bare W(110), reaction Hf(NMe2)4 → C8H23HfN4* + H* (by C-H scission; Hf(NMe2)4 = tetrakis(dimethylamido)hafnium) at a full inhibitor layer of butylamine (bound by BuNH2 → C4H10N* + ½ H2; 6.1 per nm²), less one molecule per cell,, 1.48 nm² cell, gas at 10 Pa by transition-state theory on rev-vdW-DF2//r2SCAN+rVV10 (remark: not checked against measurements; from a constrained structure, not a true saddle; with estimated vibrations) -> Arrhenius activation energy of the reaction from the adsorbed state (250 °C) 5.13 eV, log10 of the rate constant of the reaction from the adsorbed state in s⁻¹ (250 °C) -40.9, log10 of the reaction probability per collision (250 °C) -56.1
amorphous Ta2O5 with 4.7 OH per nm², reaction O-H* + Hf(NMe2)4 → O-Hf(NMe2)3* + HNMe2 (Hf(NMe2)4 = tetrakis(dimethylamido)hafnium) at a full inhibitor layer of bis(dimethylamino)dimethylsilane (bound by SiMe2(NMe2)2 + H* → SiC4H12N* + C2H7N; 3.1 per nm²), less one molecule per cell,, 1.27 nm² cell, gas at 10 Pa by transition-state theory on rev-vdW-DF2//r2SCAN+rVV10 (remark: not checked against measurements; from a constrained structure, not a true saddle; one patch of a glass that a learned potential made; the slab has a lower form; with estimated vibrations) -> Arrhenius activation energy of the reaction from the adsorbed state (250 °C) 0.43 eV, log10 of the rate constant of the reaction from the adsorbed state in s⁻¹ (250 °C) 4.3, log10 of the reverse rate constant in s⁻¹ (250 °C) 6.9, log10 of the reaction probability per collision (250 °C) -9.6
bare TiN(100), reaction H2 → H* + H* (on the surface's metal atoms), 1.16 nm² cell, gas at 10 Pa by transition-state theory on r2SCAN+rVV10 (remark: this method missed its lab check on barriers) -> Arrhenius activation energy of the reaction from the adsorbed state (250 °C) 1.06 eV, log10 of the prefactor of the reaction from the adsorbed state in s⁻¹ (250 °C) 12.2, log10 of the rate constant of the reaction from the adsorbed state in s⁻¹ (250 °C) 2.0, log10 of the reverse rate constant in s⁻¹ (250 °C) 7.2, log10 of the reaction probability per collision (250 °C) -11.3
a-Si$_{3}$N$_{4}$ surface bearing 4.3 NH$_{2}$ groups and 4.3 NH groups per nm², reaction NH2* + Hthd → thd* + NH3 (Hthd = 2,2,6,6-tetramethyl-3,5-heptanedione (enol)), 2.33 nm² slab cell, gas phase at 10 Pa by transition-state theory on r2SCAN+rVV10 (remark: this method missed its lab check on sticking probabilities; a higher saddle may lie on the way; an upper limit; its edge-sharing tetrahedra may be unusually reactive; one patch of a glass that a learned potential made; the slab has a lower form) -> Arrhenius activation energy of the reaction from the adsorbed state (250 °C) 1.05 eV, log10 of the prefactor of the reaction from the adsorbed state in s⁻¹ (250 °C) 11.7, log10 of the rate constant of the reaction from the adsorbed state in s⁻¹ (250 °C) 1.5, log10 of the reaction probability per collision (250 °C) -9.4
bare copper(111), reaction RuO4 → RuO3* + O* at a full inhibitor layer of acetic acid (bound by AcOH → C2H3O2* + ½ H2; 6.7 per nm²), less one molecule per cell,, 1.48 nm² slab cell, gas phase at 10 Pa by transition-state theory on rev-vdW-DF2//r2SCAN+rVV10 (remark: not checked against measurements; the inhibitors move aside, over an unknown barrier; with estimated vibrations) -> Arrhenius activation energy of the reaction from the adsorbed state (250 °C) 1.21 eV, log10 of the rate constant of the reaction from the adsorbed state in s⁻¹ (250 °C) 1.5, log10 of the reverse rate constant in s⁻¹ (250 °C) 11.7, log10 of the forward rate per site in s⁻¹, ignoring the reverse reaction (250 °C) 1.5
hydroxylated monoclinic ZrO2(-111), with 4.5 bridging OH per nm², reaction O-H* + Mo(MeCp)(CO)2(NO) → O-Mo(CO)2(NO)* + MeCpH (Mo(MeCp)(CO)2(NO) = dicarbonyl(methylcyclopentadienyl)(nitrosyl)molybdenum), 1.33 nm² cell, gas at 10 Pa by transition-state theory on HSE06-D3(BJ)//r2SCAN+rVV10 (remark: r2SCAN+rVV10 missed its lab check on sticking probabilities; with estimated vibrations) -> Arrhenius activation energy of the reaction from the adsorbed state (250 °C) 1.00 eV, log10 of the rate constant of the reaction from the adsorbed state in s⁻¹ (250 °C) 3.5, log10 of the reverse rate constant in s⁻¹ (250 °C) 11.2, log10 of the reaction probability per collision (250 °C) -4.7
amorphous SiO2 with 4.1 OH per nm², reaction [C4H9O3P]H* + Hf(OtBu)4 → [C4H9O3P]Hf(OtBu)3* + tBuOH (Hf(OtBu)4 = tetrakis(tert-butoxo)hafnium) at a full inhibitor layer of butylphosphonic acid (bound by BuPO3H2 + OH* → PC4H10O3* + H2O; 3.4 per nm²), 1.45 nm² cell, gas at 10 Pa by transition-state theory on r2SCAN+rVV10 (remark: not checked against measurements; crowded by its periodic images; from a constrained structure, not a true saddle; one patch of a glass that a learned potential made; the slab has a lower form; the top may be a constrained point on the way into the layer; with estimated vibrations) -> Arrhenius activation energy of the reaction from the adsorbed state (250 °C) 0.37 eV, log10 of the prefactor of the reaction from the adsorbed state in s⁻¹ (250 °C) 8.7, log10 of the rate constant of the reaction from the adsorbed state in s⁻¹ (250 °C) 5.2
bare Ru(0001), reaction Hf(MeCp)2Me(OMe) → C14H19HfO* + H* (by C-H scission; Hf(MeCp)2Me(OMe) = methoxo(methyl)bis(methylcyclopentadienyl)hafnium) at a full inhibitor layer of butanethiol (bound by BuSH → C4H9S* + ½ H2; 5.7 per nm²), less one molecule per cell,, 1.57 nm² cell, gas at 10 Pa by transition-state theory on rev-vdW-DF2//r2SCAN+rVV10 (remark: not checked against measurements; an unconfirmed saddle; with estimated vibrations) -> Arrhenius activation energy of the reaction from the adsorbed state (250 °C) 1.99 eV, log10 of the rate constant of the reaction from the adsorbed state in s⁻¹ (250 °C) -8.7, log10 of the reverse rate constant in s⁻¹ (250 °C) 8.7, log10 of the reaction probability per collision (250 °C) -22.0
amorphous HfO$_{2}$ with 6.7 OH/nm², reaction O-H* + HfCp(NMe2)3 → O-Hf(C5H5)(NMe2)2* + HNMe2 (HfCp(NMe2)3 = (cyclopentadienyl)tris(dimethylamido)hafnium) at a full inhibitor layer of aniline (bound by aniline + OH* → C6H6N* + H2O; 4.2 per nm²), 1.19 nm² slab cell, gas phase at 10 Pa by transition-state theory on r2SCAN+rVV10 (remark: not checked against measurements; a surface atom is drawn up, over an unknown barrier; an unconfirmed saddle; one patch of a glass that a learned potential made; with estimated vibrations) -> Arrhenius activation energy of the reaction from the adsorbed state (250 °C) 2.33 eV, log10 of the prefactor of the reaction from the adsorbed state in s⁻¹ (250 °C) 8.1, log10 of the rate constant of the reaction from the adsorbed state in s⁻¹ (250 °C) -14.4, log10 of the reaction probability per collision (250 °C) -27.6
Cl-terminated Si(100)-(2×1), one Cl per surface dimer atom, reaction PCl3 → PCl2* + Cl* (opening one of the surface's Si-Si bonds), 1.18 nm² slab cell, gas phase at 10 Pa by transition-state theory on r2SCAN+rVV10 (remark: this method missed its lab check on sticking probabilities) -> Arrhenius activation energy of the reaction from the adsorbed state (250 °C) 2.25 eV, log10 of the prefactor of the reaction from the adsorbed state in s⁻¹ (250 °C) 12.3, log10 of the rate constant of the reaction from the adsorbed state in s⁻¹ (250 °C) -9.3, log10 of the reverse rate constant in s⁻¹ (250 °C) 5.5, log10 of the forward rate per site in s⁻¹, ignoring the reverse reaction (250 °C) -19.1
bare Co(0001), reaction MoOCl4 → MoOCl3* + Cl*, 0.84 nm² cell, gas at 10 Pa by transition-state theory on optB88-vdW//r2SCAN+rVV10 (remark: r2SCAN+rVV10 missed its lab check on sticking probabilities; a lower path may exist; its electronic state is in doubt; the adsorbed molecule has a nearly broken bond; with estimated vibrations) -> Arrhenius activation energy of the reaction from the adsorbed state (250 °C) 0.21 eV, log10 of the rate constant of the reaction from the adsorbed state in s⁻¹ (250 °C) 10.4, log10 of the forward rate per site in s⁻¹, ignoring the reverse reaction (250 °C) 4.2
amorphous TiO$_{2}$ with 4.1 OH/nm², reaction O-[C3H9Si]* + HfCl4 → O-HfCl3* + [C3H9Si]Cl at a full inhibitor layer of (dimethylamino)trimethylsilane (bound by SiMe3(NMe2) + H* → SiC3H9* + C2H7N; 3.4 per nm²), 1.46 nm² slab cell, gas phase at 10 Pa by transition-state theory on optB88-vdW//r2SCAN+rVV10 (remark: not checked against measurements; from a constrained structure, not a true saddle; one patch of a glass that a learned potential made; the top may be a constrained point on the way into the layer; with estimated vibrations) -> Arrhenius activation energy of the reaction from the adsorbed state (250 °C) 0.52 eV, log10 of the rate constant of the reaction from the adsorbed state in s⁻¹ (250 °C) 7.0, log10 of the reaction probability per collision (250 °C) -4.7